First-principles data

When a (10$\bar{1}$)-oriented As1 H4 N1 O2 surface (No. 14) (HAs-terminated, with HO$_2$ beneath, from the bulk band edges) is calculated with DFT-HSE06, the electron affinity is 0.85 eV. When the (100) surface of AlN (Fm-3m) (ending in AlN over AlN, from the bulk band edges) is calculated with DFT-r2SCAN, the electron affinity is -0.72 eV. As measured, AlN (wurtzite, P63mc) has an electron affinity of 1.9 eV (298 K). We ran DFT-HSE06 on a (10$\bar{1}$)-oriented Ca2 Hf1 N4 Sn1 surface (No. 10) (CaHfN$_2$-terminated, with N beneath, from the bulk band edges) and found that its electron affinity is 1.81 eV. We ran r2SCAN+rVV10 on a (001)-oriented Al2 Cu2 S1 Te3 surface (No. 5) (Te-terminated, with Al beneath, from the bulk band edges) and found that its electron affinity is 3.75 eV. We ran DFT-HSE06 on a (010)-oriented C$_3$H$_9$AsN$_6$O$_4$ surface (No. 2) (H-terminated, with N beneath, from the bulk band edges) and found that its electron affinity is 1.03 eV. When a (0001)-oriented ilmenite-type NiTiO$_3$ surface (Ni-terminated, with 3 O beneath, from the bulk band edges) is calculated with r2SCAN+U, the electron affinity is 2.44 eV. When a (001)-oriented Bi2 Ca1 O4 surface (No. 12) (O-terminated, with Bi beneath, from the bulk band edges) is calculated with DFT-HSE06, the electron affinity is 3.36 eV. We ran r2SCAN+U on a (0001)-oriented Ba3 O9 Ta2 V1 surface (No. 164) (terminated by a half-occupied layer of V, with Ba beneath, from the bulk band edges) and found that its electron affinity is 1.23 eV. When a (0001)-oriented O12 S3 Sc2 surface (No. 167) (Sc-terminated, with 3 O beneath, from the bulk band edges) is calculated with DFT-r2SCAN, the electron affinity is 2.78 eV. When the (0 0 1) facet of tetragonal double perovskite Sr2CdWO6 (terminated by CdWO4 over O, from the bulk band edges) is calculated with DFT-HSE06, the electron affinity is 1.95 eV. We ran r2SCAN+rVV10 on a (10$\bar{1}$7)-oriented Ca1 La1 P1 S1 surface (No. 160) (terminated by a half-occupied layer of S, with Ca beneath, from the bulk band edges) and found that its electron affinity is 3.53 eV. We ran DFT-HSE06 on a (001)-oriented orthorhombic LaYO$_3$ surface (No. 62) (terminated by 2 O, with O beneath, from the bulk band edges) and found that its electron affinity is -0.11 eV. When a (100)-oriented O5 P1 Sn1 V1 surface (No. 2) (O-terminated, with Sn beneath, from the bulk band edges) is calculated with DFT-HSE06, the electron affinity is 2.93 eV. When the (110) surface of Mn2In2O7 (Fd-3m) (ending in half a plane of MnIn over 2 O, from the bulk band edges) is calculated with r2SCAN+U, the electron affinity is 4.45 eV. We ran r2SCAN+rVV10 on a (001)-oriented Ba3 I2 Si1 surface (No. 70) (terminated by a half-occupied layer of Ba, with I beneath, from the bulk band edges) and found that its electron affinity is 1.98 eV. When a (0001)-oriented Ag3 Mn1 S8 Sc3 surface (No. 166) (terminated by a half-occupied layer of Ag, with 4 S beneath, from the bulk band edges) is calculated with DFT-r2SCAN, the electron affinity is 4.18 eV. We ran DFT-r2SCAN on a (11$\bar{2}$6)-oriented rhombohedral Cr$_2$S$_3$ surface (No. 148) (terminated by 3 S, with Cr beneath, from the bulk band edges) and found that its electron affinity is 5.12 eV. When a (011)-oriented Ag2 F7 Ga1 Ni1 surface (No. 74) (F-terminated, with 2 F, Ni$_2$Ga (out of AgNi$_2$Ga) and 2 F beneath, from the bulk band edges) is calculated with r2SCAN+U, the electron affinity is 4.58 eV. When the (10-1) surface of TeO2 (P-1) (ending in O over Te, from the bulk band edges) is calculated with r2SCAN+rVV10, the electron affinity is 3.03 eV. When a (10$\bar{1}$0)-oriented Ba1 F6 Mn1 Zn1 surface (No. 149) (terminated by a half-occupied layer of BaF$_2$, with Zn beneath, from the bulk band edges) is calculated with r2SCAN+U, the electron affinity is 2.29 eV. When a (001)-oriented Ru1 Sb1 Te1 surface (No. 4) (Sb-terminated, with Te beneath, from the bulk band edges) is calculated with DFT-r2SCAN, the electron affinity is 4.09 eV. When the (102) surface of C6H6CdN10O2S (P-1) (ending in N over C2H2N, from the bulk band edges) is calculated with DFT-HSE06, the electron affinity is 2.71 eV. When the (100) surface of La4O4Se3 (Amm2) (ending in half a plane of LaOSe over LaO, from the bulk band edges) is calculated with DFT-HSE06, the electron affinity is 2.66 eV. We ran DFT-r2SCAN on a (101)-oriented Co1 Ir1 Mn2 Si2 Ti2 surface (No. 115) (terminated by 2 Mn, with 2 Si beneath, from the bulk band edges) and found that its electron affinity is 3.29 eV. When a (010)-oriented Cu1 Ga1 S1 Se1 surface (No. 9) (Cu-terminated, with GaSeS beneath, from the bulk band edges) is calculated with DFT-r2SCAN, the electron affinity is 4.29 eV. We ran DFT-r2SCAN on a (101)-oriented Ag1 Cd1 Cu1 Se4 Si1 surface (No. 82) (terminated by a half-occupied layer of Cd, with Se beneath, from the bulk band edges) and found that its electron affinity is 4.47 eV. When a (110)-oriented Cu2 O4 Y1 surface (No. 88) (O-terminated, with 2 Cu beneath, from the bulk band edges) is calculated with DFT-r2SCAN, the electron affinity is 5.31 eV. We ran DFT-HSE06 on the (100) surface of Sr2Bi2O5 (P21/m) (ending in O over Bi, from the bulk band edges) and found that its electron affinity is 2.37 eV. When a (112)-oriented beta-CrPO$_4$ surface (No. 63) (O-terminated, with O beneath, from the bulk band edges) is calculated with DFT-HSE06, the electron affinity is 4.58 eV. When a (011)-oriented antipolar orthorhombic ZrO$_2$ surface (Zr-terminated, with 2 O beneath, from the bulk band edges) is calculated with DFT-r2SCAN, the electron affinity is 2.41 eV. In the lab, ZrO2 (phase not stated) shows an electron affinity of 2.5 eV. When a (011)-oriented O3 Sn1 Sr1 surface (No. 74) (Sr-terminated, with 2 O beneath, from the bulk band edges) is calculated with DFT-r2SCAN, the electron affinity is 2.58 eV. When the (011) surface of Ba3SiO (Imma) (ending in half a plane of Ba over O, from the bulk band edges) is calculated with DFT-HSE06, the electron affinity is 1.71 eV.